At the HSE06 level, the Mn-Ge pair (MnGa–GeGa) in gallium mononitride (GaN) (M_tot = 3 μ_B at q = +2, M_tot = 4 μ_B at q = +1) (remark: the pair isn't bound at some charges) shows a transition level above valence band (+2/+1) of 0.45 eV and a transition level below conduction band (+2/+1) of 2.77 eV.

According to HISS, C on O's site with added H near the interface of amorphous Al2O3 on β-Ga2O3(-201) (3.4 Å into β-Ga2O3 from interface 1) (remark: one site in one model; not checked against measurements) has a binding energy (positive if bound) relative to a free H atom (charge +2 before and after) of 2.82 eV, a binding energy (positive if bound) relative to a free H atom (charge +1 before and after) of 3.67 eV, a binding energy (positive if bound) relative to a free H atom (charge 0 before and after) of 3.94 eV, a binding energy (positive if bound) relative to a free H atom (charge -1 before and after) of 4.15 eV and a binding energy (positive if bound) relative to a free H atom (Fermi level at the CBM of β-Ga2O3) of 3.79 eV.

According to r2SCAN+rVV10, the etch step *Sn + *OH + HBr(g) → *Sn-Br + H2O(g) (HBr turning OH into H2O; once the site has reacted with 1 HBr) on bare rutile SnO2(110) (1.29 nm² cell) (remark: sensitive to the slab's thickness) has a length of the new Sn-Br bond in the product of 2.53 Å.

At the HSE06 on r2SCAN geometries level, an O atom (bonded to 3 In and 1 Ga; 3.86 Å from the defect) at an O vacancy (charge +2; the missing O was bonded to 2 In and 1 Zn; nearest metals Zn at 1.9 Å, In at 2.2 Å, In at 2.3 Å, In at 3.2 Å and In at 3.5 Å) in non-crystalline In–Ga–Zn oxide with [In]:[Ga]:[Zn] = 10:1:1 (remark: such values missed their lab check; a learned potential made the glass) shows a quadrupole coupling C_Q of ¹⁷O of 3.92 MHz.

According to HSE06, N on Si's site near the interface of pseudomorphic Si0.75Ge0.25 on Si(001) (2.4 Å into the Si from interface 1, at a site bonded to 4 Si) (remark: one site in one model) has a net spin moment (charge state -1) of 0.00 μB, a length of the N atom's shortest bond, to Si (charge state -1) of 1.814 Å and an intrinsic atomic orbital (IAO) charge of the N atom (charge state -1) of -0.99 e.

According to r2SCAN, the (0001) surface of Sb (R-3m) (A7 structure, 19.4 Å slab, relaxed in the 1×1 cell, cut between atomic planes 2.37 Å apart, for the Sb atom 1.50 Å below the outermost atom) has an outward displacement from the bulk site of 0.02 Å, a lateral displacement from the bulk site of 0.00 Å, a Bader charge of 0.02 e and a shortest Sb-Sb distance of 2.923 Å.

According to HSE06 on r2SCAN geometries, an O atom (bonded to 3 Ga; 3.00 Å from the defect) at an O vacancy (charge 0; the missing O was bonded to 2 Ga and 1 Zn; nearest metals Ga at 1.4 Å, Ga at 1.7 Å, Zn at 2.3 Å, Ga at 3.1 Å and Ga at 3.1 Å) in amorphous oxide of Ga and Zn in the atomic ratio 2:1 (remark: such values missed their lab check; a learned potential made the glass) has a quadrupole coupling C_Q of ¹⁷O of 5.88 MHz.

At the r2SCAN with half a core hole level, an O atom (neighbours Zn at 1.98 Å (which has 4 O), In at 2.05 Å (4 O), In at 2.07 Å (5 O); 2.35 Å from the defect) at an O vacancy (charge +2; the missing O was bonded to 2 In and 2 Zn; nearest metals In at 2.4 Å, In at 2.5 Å, Zn at 2.6 Å, Zn at 2.6 Å and Zn at 3.4 Å) in amorphous In-Zn oxide (In:Zn = 1:5) (1 eV broadening, energy scale calibrated to ZnO's measured peak) (remark: not checked against measurements; a learned potential made the glass) shows a peak cross-section of the O K-edge absorption (1st of 3 peaks) of 1.09 Mb, a peak cross-section of the O K-edge absorption (2nd of 3 peaks) of 0.80 Mb and a peak cross-section of the O K-edge absorption (3rd of 3 peaks) of 0.69 Mb.

At the transition-state theory on PBEsol with r2SCAN+rVV10's prefactor level, a single Pd adatom at an A step (with a square microfacet) of Au(111) (remark: the same calculation in r2SCAN+rVV10 missed its lab check on barriers) shows a rate per path of hopping on the terrace (25 °C) of 5.7e+09 s⁻¹, a rate per path of hopping on the terrace (100 °C) of 1.7e+10 s⁻¹ and a rate per path of hopping on the terrace (250 °C) of 6.2e+10 s⁻¹.

According to HISS, Zr-site Cd (CdZr) in monoclinic zirconium(IV) oxide (P2_1/c, no. 14) (M_tot = 2 μ_B at q = +2, M_tot = 1 μ_B at q = +1) (remark: the same atoms are lower as another defect; the host also self-traps holes; such values missed their lab check) has a vertical photoionization energy (hole release from charge +2) of 2.35 eV.

At the rev-vdW-DF2//r2SCAN+rVV10 level, the reaction N-H* + GeH4 → N-GeH3* + H2 (first ligand exchange) on β-Si3N4(0001) with NH2 at 6.0 × 10¹⁴ cm⁻² and NH at 6.0 × 10¹⁴ cm⁻² (A_cell = 1.50 nm²) (remark: r2SCAN+rVV10 missed its lab check on barriers) shows an activation barrier (from the adsorbed state) of 1.83 eV, a transition-state energy (relative to the separated reactants) of 1.65 eV, a reverse barrier (from the adsorbed products) of 1.73 eV and an overall barrier (largest rise from any state to a later one, desorption included) of 1.83 eV.

According to r2SCAN+rVV10, the band of the In-O stretch of OH bonded to Hf and In (mixed with the symmetric In-O stretch of OH bonded to three In; one mode per cell) at the reacting site after the step O-H* + HfCl4 → O-HfCl3* + HCl on hydroxylated bixbyite-phase In2O3(111) with 3.4 × 10¹⁴ bridging OH per cm² (1.8 nm² per periodic cell) (remark: the product may have lower forms; less sure, as it couples to atoms that were held) has a share of the named motion in the band of 40 %.

At the r2SCAN molecular dynamics level, the recoil ejection of SiBr3(SiH) from the surface of initially bare Si(100), with buckled dimers (p(2×2)), then modified (added HBr: 6.8 per nm²) (kick along the outward normal to the group SiBr3(SiH) as a whole, which has 2 Si-Si bonds to the surface and whose Si lies 3.10 Å below the highest atom, 1.18 nm² cell at 0 K, one trajectory after a recoil of 7.341 eV) shows a kinetic energy of the SiBr3(SiH) along the normal (at 24.99 fs) of 6.50 eV, a kinetic energy of the SiBr3(SiH) along the normal (at 49.19 fs) of 5.20 eV, a kinetic energy of the SiBr3(SiH) along the normal (at 79.99 fs) of 3.69 eV, a kinetic energy of the SiBr3(SiH) along the normal (at 115.19 fs) of 2.13 eV, a kinetic energy of the SiBr3(SiH) along the normal (at 172.39 fs) of 0.57 eV and a kinetic energy of the SiBr3(SiH) along the normal (at 293.39 fs) of 0.18 eV.

At the optB86b-vdW on r2SCAN geometries level, Rh-site Nb (NbRh) in rhodium monosilicide (RhSi) (Pnma, no. 62) (remark: not checked against measurements; may not be converged with the cell's size) shows a solution energy (against bulk Nb and bulk Rh) of 1.83 eV.

At the HSE06 ΔSCF on r2SCAN geometries level, an O atom (of a hydroxyl; neighbours Zn at 1.97 Å (which has 4 O), Zn at 2.00 Å (4 O), Zn at 2.38 Å (4 O); H at 0.982 Å; 0.98 Å from the defect) at interstitial H (charge +1; as a hydroxyl; nearest metals Zn at 2.3 Å, Zn at 2.4 Å, Ga at 2.8 Å, Zn at 3.1 Å and Ga at 3.2 Å) in non-crystalline In–Ga–Zn oxide with [In]:[Ga]:[Zn] = 1:1:2 (remark: a learned potential made the glass; without the cell's charged background, about 0.2 eV higher per unit of positive charge) shows a core-level O 1s binding-energy shift (relative to its element's mean in the defect-free film) of 1.08 eV.

At the LAK on r2SCAN geometries level, an O atom (bonded to 2 In and 1 Ga; 1.59 Å from the defect) at interstitial H (charge +1; as a hydroxyl; nearest metals In at 2.5 Å, In at 2.5 Å, In at 2.7 Å, Ga at 2.7 Å and Ga at 2.7 Å) in amorphous oxide of In and Ga in the atomic ratio 1:2 (remark: such values missed their lab check; a learned potential made the glass) shows a quadrupole coupling C_Q of ¹⁷O of 3.72 MHz.

According to HSE06, the Zr-La pair (ZrHf–LaHf) in monoclinic hafnium(IV) oxide (P2_1/c, no. 14) (M_tot = 1 μ_B at q = 0, M_tot = 0 μ_B at q = -1) has a transition level above valence band (0/-1) of 0.76 eV and a transition level below conduction band (0/-1) of 4.96 eV.

According to harmonic transition-state theory on r2SCAN+rVV10//rev-vdW-DF2, the reaction Cu(hfac)(cod)* → Cu(cod)* + hfac* on Al-terminated θ-CuAl2(001) precovered with 3.8 CH3 per nm² (1.83 nm² cell, cod: 1,5-cyclooctadiene, hfac: hexafluoroacetylacetonate) (remark: the same calculation in rev-vdW-DF2 missed its lab check on clean surfaces' barriers; the surface itself rearranges; the search may have missed a lower arrangement of the layer; may be too fast, as any rise to the separated fragments isn't counted) has a log10 of the reaction probability per collision from the gas (300 °C, if the layer doesn't block it) of 0.0.

At the PBE0-D3(BJ)/SMD//B3LYP-D4 level, the aqueous-phase hydrolysis of the In-N linkage by water in the In(NH2)2(NH3)-NHIn(NH2)2(NH3) cluster representing InN (neat H₂O, hydrolytic route, 3 added explicit H₂O) (remark: this method missed its lab check; includes the metal's uptake of water; the metal may hold too few waters; forms with a further bridge, which can be much lower, were left out) shows a Gibbs energy of the reactant complex relative to the separated reactants (25 °C) of -175.2 kJ/mol, a Gibbs energy of the transition state relative to the separated reactants (In-N breaks, 25 °C) of -135.1 kJ/mol and a Gibbs energy of the product complex relative to the separated reactants (25 °C) of -153.9 kJ/mol.

According to HSE06, the vacancy-N pair (VIn–NP) in indium monophosphide (InP) (charge -2, spin 1/2, about Cs symmetry, nucleus: N with 3 In at 2.11 to 2.12 Å, part of the defect, 4.65 Å from the atom with the most spin) has an isotropic ¹⁴N hyperfine coupling a of 0.23 MHz, an axial ¹⁴N hyperfine coupling b (A∥ = a + 2b) of 0.26 MHz, a quadrupole coupling eQVzz/h of ¹⁴N of -3.71 MHz, a field-gradient asymmetry η of 0.04, a net spin on the atom (in its Voronoi cell) of 0.004 electrons and a net p spin on the atom (in its PAW sphere) of 0.003 electrons.

According to PBEsol on HSE06 geometries, the vacancy-Hf pair (VGa–HfGa) in β-gallium sesquioxide (C2/m, no. 12) (charge -1, spin 1/2, on the Ga site with 4 O at a mean 1.84 Å and the Ga site with 4 O at a mean 1.84 Å, about Cs symmetry, nucleus: Ga with 4 O at 1.83 to 1.86 Å, 3.27 Å from the atom with the most spin, mean of 2 alike) (remark: this charge is never the stable one) has a quadrupole coupling eQVzz/h of ⁶⁹Ga of 13.6 MHz and a net spin on the atom (in its Voronoi cell) of -0.001 electrons.

According to detailed balance with unit sticking on optB88-vdW//rev-vdW-DF2, Al(Me-amd)Cl2 adsorbed on Al-terminated RuAl(100) (Me-amd: N,N'-dimethylacetamidinate) (remark: the same calculation in rev-vdW-DF2 missed its lab check on binding energies) has a log10 of the desorption rate constant in s⁻¹ (300 °C) of -0.9 and a log10 of the desorption rate constant in s⁻¹ (400 °C) of 2.1.

At the transition-state theory with Eckart tunneling on r2SCAN-D4//ωB97X-D3(BJ) level, the gas-phase ligand exchange AlH(CH3CH(CH3)O)(CH3) + SiH4 → AlH2(CH3CH(CH3)O) + SiH3CH3 (remark: not checked against measurements) shows a log10 of the rate constant in cm³ molecule⁻¹ s⁻¹ (100 °C, high-pressure limit) of -28.1, a log10 of the rate constant in cm³ molecule⁻¹ s⁻¹ (200 °C, high-pressure limit) of -25.1, a log10 of the rate constant in cm³ molecule⁻¹ s⁻¹ (300 °C, high-pressure limit) of -23.2 and a log10 of the rate constant in cm³ molecule⁻¹ s⁻¹ (400 °C, high-pressure limit) of -21.8.

At the ωB97X-D3(BJ) level, gaseous LaH(iPr)2⁺ (doublet, cation of: hydridodiisopropyllanthanum) shows a La-H distance (center to ligand) of 2.082 Å, a shortest La-C distance (center to ligand) of 2.371 Å, a longest La-C distance (center to ligand) of 2.733 Å, a C-La-C angle of 99 degrees, a smallest C-La-H angle of 98 degrees and a largest C-La-H angle of 115 degrees.

According to r2SCAN, vacancy-compensated Ho-doped Pca2₁ ZrO2, Ho on 18.8% of cation sites and vacancies on 4.69% of O sites (0 GPa, Zr26Ho6O61 quasirandom supercell, single configuration) (remark: the polar phase is strongly distorted; a more distorted form of the stress-free polar phase is lower) has a mean static permittivity (at fixed strain) of 28.8, a static permittivity along the long axis a (at fixed strain) of 23.0, a static permittivity along b (at fixed strain) of 27.2 and a static permittivity along the polar axis c (at fixed strain) of 36.0.

According to harmonic transition-state theory on rev-vdW-DF2, the reaction Al(N(CH3)2)2I* → Al(N(CH3)2)2* + I* on Al-terminated D023-ZrAl3(110) (remark: this method missed its lab check on barriers) has a log10 of the forward rate constant in s⁻¹ (200 °C) of 9.3, a log10 of the forward rate constant in s⁻¹ (300 °C) of 9.9, a log10 of the forward rate constant in s⁻¹ (400 °C) of 10.3, a log10 of the backward rate constant in s⁻¹ (300 °C, per site at unit coverages) of 8.0 and a log10 of the reaction probability per collision from the gas (300 °C) of 0.0.

At the HSE06 on r2SCAN geometries level, an In atom (bonded to 5 O; 3.82 Å from the defect) at an O vacancy holding two H (charge 0; as two H on metals; the missing O was bonded to 4 In; nearest metals In at 1.7 Å, In at 2.4 Å, In at 2.4 Å, In at 2.8 Å and Zn at 3.7 Å) in amorphous oxide of In and Zn in the atomic ratio 2:1 (remark: such values missed their lab check, which had only other elements; a learned potential made the glass; includes a lasting rearrangement of the glass) shows a quadrupole coupling C_Q of ¹¹⁵In of -207 MHz.

According to RPBE//rev-vdW-DF2, Cl-precovered (10.3 atoms/nm²), Si-terminated C54-TiSi2(111) with adsorbed H2 (slab cell with a surface area of 1.36 nm²) (remark: the same calculation in rev-vdW-DF2 missed its lab check on clean surfaces; the surface itself rearranges; the layer rearranges into a lower form than its reference; an adsorbed state may be short-lived; the layer has a lower arrangement that the search missed; may include a further rebuilding of the surface) has an adsorption energy (negative if bound) of 0.03 eV and a change in adsorption energy from the clean surface (positive if weaker) of 0.02 eV.

According to LAK on r2SCAN geometries, an O atom (bonded to 3 In; 3.17 Å from the defect) at an O vacancy holding one H (charge +1; as H on metal; the missing O was bonded to 3 In and 1 Ga; nearest metals In at 2.1 Å, In at 2.3 Å, In at 2.3 Å, Ga at 2.4 Å and Ga at 3.7 Å) in amorphous In-Ga-Zn oxide (In:Ga:Zn = 3:2:1) (remark: such values missed their lab check; a learned potential made the glass) has a quadrupole coupling C_Q of ¹⁷O of 4.20 MHz.

At the r2SCAN level, an In atom (bonded to 5 O; 3.01 Å from the defect) at interstitial H (charge -1; as H on metal; nearest metals Ga at 1.6 Å, Zn at 2.6 Å, Ga at 2.8 Å, Zn at 2.9 Å and In at 3.0 Å) in non-crystalline In–Ga–Zn oxide with [In]:[Ga]:[Zn] = 1:2:1 (remark: not checked against measurements; a learned potential made the glass; usually not the lowest form at this charge; includes a lasting rearrangement of the glass; without the cell's charged background, about 0.2 eV higher per unit of positive charge; with the core hole its sign may differ) shows an initial-state In 1s binding-energy shift (relative to its element's mean in the defect-free film) of 0.33 eV and an initial-state In 1s binding-energy shift (relative to the same atom without the defect) of -0.12 eV.

According to r2SCAN, C_P-doped InAlP2 (P-4m2) at 6.25% site fraction, 1.4×10²¹ C/cm³ (neutral dopants arranged periodically in an ordered alloy, fixed undoped r2SCAN cell, without spin-orbit interaction) (remark: the same calculation in HSE06 missed its lab check) has a calculated change in the band gap on doping (between the host-like band edges) of -0.012 eV.

According to rev-vdW-DF2, the surface step NH3* + Br* → NH2* + HBr* on the (110) face of tungsten (remark: not checked against measurements) has a reaction energy (each species adsorbed separately) of 1.63 eV.